When the surface reaction Ru(CH2CHCHCH2)(CO)3_ads → Ru(CH2CHCHCH)(CO)3_ads + H_ads on Ru(0001) with 7.5 × 10¹⁴ cm⁻² of preadsorbed CO (1.59 nm² cell) is calculated with harmonic transition-state theory on optB88-vdW//rev-vdW-DF2 (remark: the same calculation in rev-vdW-DF2 missed its lab check on clean surfaces' barriers; may be too fast, as any rise to the separated fragments isn't counted), the log10 of the rate constant of the forward reaction in s⁻¹ at 200 °C is 4.8, the log10 of the rate constant of the forward reaction in s⁻¹ at 300 °C is 6.3, the log10 of the rate constant of the forward reaction in s⁻¹ at 400 °C is 7.4 and the base-10 logarithm of the reaction probability per incident gas molecule at 300 °C, if not blocked by the layer is 0.0. We ran harmonic transition-state theory on rev-vdW-DF2 on CH2OH* → CHOH* + H* on Rh(100) (remark: this method missed its lab check on barriers) and found that its log10 of the rate constant of the forward reaction in s⁻¹ at 200 °C is 11.9, its log10 of the rate constant of the forward reaction in s⁻¹ at 300 °C is 12.1, its log10 of the rate constant of the forward reaction in s⁻¹ at 400 °C is 12.3 and its lg(k_rev/s⁻¹) at 300 °C, site-normalised, unit coverages is 7.3. We ran harmonic transition-state theory on rev-vdW-DF2 on ligand loss from adsorbed Mo(N(CH3)2)4 to adsorbed Mo(N(CH3)2)3 plus adsorbed N(CH3)2 on the (110) face of molybdenum precovered with 11.4 Si per nm² (1.75 nm² cell) (remark: this method missed its lab check on clean surfaces' barriers; includes a transfer of charge that depends on the cell, and is probably overstated; the surface itself rearranges; DFT didn't follow the whole path; may be too fast, as any rise to the separated fragments isn't counted) and found that its log10 of the rate constant of the forward reaction in s⁻¹ at 200 °C is 7.9, its log10 of the rate constant of the forward reaction in s⁻¹ at 300 °C is 8.4 and its log10 of the rate constant of the forward reaction in s⁻¹ at 400 °C is 8.8. When cyclo[C(CH2CH3)(SiH)CHCHCHCH]* → cyclo[C(CH2CH3)(Si)CHCHCHCH]* + H* on Co/Si-terminated CoSi2(110) is calculated with harmonic transition-state theory on RPBE//rev-vdW-DF2, the log10 of the rate constant of the forward reaction in s⁻¹ at 200 °C is 13.0, the log10 of the rate constant of the forward reaction in s⁻¹ at 300 °C is 13.1, the log10 of the rate constant of the forward reaction in s⁻¹ at 400 °C is 13.1 and the lg(k_rev/s⁻¹) at 300 °C, site-normalised, unit coverages is 8.2. When the reaction PH* → H* + P* on Al/Cu-terminated θ-CuAl2(101) is calculated with harmonic transition-state theory on r2SCAN+rVV10//rev-vdW-DF2 (remark: the same calculation in rev-vdW-DF2 missed its lab check on barriers), the log10 of the rate constant of the forward reaction in s⁻¹ at 200 °C is 8.8, the log10 of the rate constant of the forward reaction in s⁻¹ at 300 °C is 9.5, the log10 of the rate constant of the forward reaction in s⁻¹ at 400 °C is 10.0 and the lg(k_rev/s⁻¹) at 300 °C, site-normalised, unit coverages is 6.6. We ran harmonic transition-state theory on r2SCAN+rVV10//rev-vdW-DF2 on the Langmuir–Hinshelwood step cyclo[C(CHO)CHCHCHCH](a) + O(a) → cyclo[C(CO)CHCHCHCH](a) + OH(a) over Ir(100) (remark: the same calculation in rev-vdW-DF2 missed its lab check on barriers) and found that its log10(k_f/s⁻¹) at 200 °C, per site at unit coverages is 6.0, its log10(k_f/s⁻¹) at 300 °C, per site at unit coverages is 7.1, its log10(k_f/s⁻¹) at 400 °C, per site at unit coverages is 8.0 and its lg(k_rev/s⁻¹) at 300 °C, site-normalised, unit coverages is 4.8. When dissociation of adsorbed Al(CH3CH(CH2)CH3)(cyclopentadienyl) into adsorbed Al(CH3CH(CH2)CH3) and adsorbed cyclopentadienyl on the Al-terminated (10-11) surface of Ni2Al3 is calculated with harmonic transition-state theory on RPBE//rev-vdW-DF2 (remark: no saddle, as the path falls straight to the products), the log10 of the rate constant of the forward reaction in s⁻¹ at 200 °C is 12.7, the log10 of the rate constant of the forward reaction in s⁻¹ at 300 °C is 12.9, the log10 of the rate constant of the forward reaction in s⁻¹ at 400 °C is 13.0 and the lg(k_rev/s⁻¹) at 300 °C, site-normalised, unit coverages is 2.8. When the reaction Ni(CH3C(O)CHC(CH2)O)(acac)* → Ni(acac)* + CH3C(O)CHC(CH2)O* on Al-terminated NiAl(100) (acac: acetylacetonate) is calculated with harmonic transition-state theory on rev-vdW-DF2 (remark: this method missed its lab check on barriers; the barrier may be far too high, as the path may not begin at the reactant's lowest pose), the log10 of the rate constant of the forward reaction in s⁻¹ at 200 °C is 5.3, the log10 of the rate constant of the forward reaction in s⁻¹ at 300 °C is 6.8, the log10 of the rate constant of the forward reaction in s⁻¹ at 400 °C is 7.9 and the lg(k_rev/s⁻¹) at 300 °C, site-normalised, unit coverages is -2.8. We ran harmonic transition-state theory on rev-vdW-DF2 on the reaction AlCpCl* → Al(Cp)* + Cl* on Al/Ru-terminated RuAl(110) (remark: this method missed its lab check on barriers; an adsorbate's ring lies on the surface, and has nearly left its metal) and found that its log10 of the rate constant of the forward reaction in s⁻¹ at 200 °C is 7.8, its log10 of the rate constant of the forward reaction in s⁻¹ at 300 °C is 8.5, its log10 of the rate constant of the forward reaction in s⁻¹ at 400 °C is 9.1 and its lg(k_rev/s⁻¹) at 300 °C, site-normalised, unit coverages is 12.4. We ran harmonic transition-state theory on RPBE//rev-vdW-DF2 on the reaction Si3H8* → SiH3SiH2* + SiH3* on Si-terminated tetragonal MoSi2(112) precovered with 3.6 (Cp) per nm² (1.65 nm² cell) (remark: the barrier may be too high, as the path starts above the reactants' lowest state; the layer rearranges into a higher form than its reference, and a lower one may exist; the search may have missed a lower arrangement of the layer; the reactant is unbound in this method, so this means little) and found that its log10 of the rate constant of the forward reaction in s⁻¹ at 200 °C is -15.7, its log10 of the rate constant of the forward reaction in s⁻¹ at 300 °C is -11.0 and its log10 of the rate constant of the forward reaction in s⁻¹ at 400 °C is -7.7.